First-principles data

Within r2SCAN+U+rVV10, SrBiFeTiO6 (space group #146) is found to have a volume of 12.2 Å³/atom.

Fe8Co2Ge (space group C2/m) was studied in DFT (r2SCAN), where its largest atomic moment equals 2.86 μB, its magnetisation equals 2.24 T, its size of the spin polarisation at Fermi level equals 34 % and its lead of parallel spins over the best other order equals 62 meV per magnetic atom.

ZnSiAsP (space group I212121) was studied in G0W0 with spin-orbit coupling, where its calculated band gap equals 1.92 eV.

Sr2NiO3F (space group #107) was studied in DFT (r2SCAN) (remark: the magnetic order is undecided), where its magnetic moment equals 0.14 μB/atom.

Ge4TeSe3 (space group P3m1) was studied in r2SCAN+rVV10, where its density equals 5.46 g/cm³, its energy above competing phases equals 14 meV/atom, its cohesive energy equals 3.54 eV/atom and its states at Fermi level equals 0.04 per eV per atom.

Within rev-vdW-DF2, BiScTe3 (space group R3m) is found to have a magnetic moment of 0.00 μB/atom.

Within the study of adsorption in HSE06+D4 (starting from r2SCAN's structures), the (211) surface of Nb3Ge2 (space group P4/mbm) is found to have an adsorption energy of H by HSE06+D4 of -1.32 eV, an adsorption energy of N by HSE06+D4 of -2.46 eV and an adsorption energy of H less that of N by HSE06+D4 of 1.13 eV.

LaRhC2 (space group #76) was studied in DFT (r2SCAN), where its magnetic moment equals 0.00 μB/atom.

Within DFT (r2SCAN), the (101) surface of Er3NiSn2 (space group Pnma) (remark: on (101), with the saddle 3.49 eV below the gas) is found to have a barrier to splitting gaseous CO2 in r2SCAN of 0.00 eV.

Within the study of adsorption in HSE06+D4 (starting from r2SCAN's structures), the (010) facet of Zr2NbC2 (space group #12) is found to have an adsorption energy of H by HSE06+D4 of -1.17 eV.

Within hybrid DFT (HSE06), Sr3MgSi2O8 (space group #15) is found to have a magnetic moment of 0.00 μB/atom.

Within r2SCAN+rVV10, the (001) facet of Co2Se2ICl (space group #25) is found to have a surface energy of 0.16 J/m2.

B2 ScCo was studied in DFT (r2SCAN), where its bulk modulus equals 101 GPa.

ordered Hf0.5Ti0.5N (space group #166) (face: (2 1 10)) was studied in r2SCAN+rVV10, where its mean surface energy of the equilibrium shape equals 1.896 J/m², its share of the equilibrium shape on its main form of face equals 93 %, its flatness of the equilibrium shape equals 1, its elongation of the equilibrium shape equals 1, its sphericity of the equilibrium shape equals 0.82 and its formation energy of a 5 nm particle equals -1.793 eV per atom.

Ca2CuZn2As3 (space group #194) was studied in DFT (r2SCAN), where its formation energy equals -0.86 eV/atom.

Sr3TeO6 (space group #14) was studied in DFT (r2SCAN), where its electronic permittivity by r2SCAN equals 3.39.

Within DFT (r2SCAN), SrAu2 (space group Imma) is found to have a magnetic moment of 0.00 μB/atom.

Within r2SCAN+rVV10, cubic TlI is found to have a formation energy of -0.71 eV/atom. Experimentally, TlI (Cmcm) has a formation enthalpy of -123.8 kJ/mol (298 K).

Within r2SCAN+rVV10, RbEuAsSe3 (space group P21/c) is found to have a volume of 29.3 Å³/atom.

Nb2Fe3Co (space group P63/mmc) was studied in DFT (PBEsol), where its shear modulus equals 104 GPa and its Young's modulus equals 271 GPa.

Within DFT (r2SCAN), Li2ZnGeO4 (space group Pc) is found to have a density of 4.16 g/cm³, an energy above competing phases of -35 meV/atom and a cohesive energy of 4.53 eV/atom.

Within derived from a search for surface states (r2SCAN), MgSnN2 (space group Pna21) (remark: may differ on a face or cut of like energy) is found to have a share of the crystal's semilocal gap that the face keeps of 80 %.

Within DFT (r2SCAN), the (110) facet of stannite-type Cu2HgGeTe4 is found to have a surface energy of 0.36 J/m2.

Within DFT (r2SCAN), LiNb7O12 (space group #14) is found to have a density of 5.58 g/cm³, an energy above competing phases of 63 meV/atom and a cohesive energy of 6.62 eV/atom.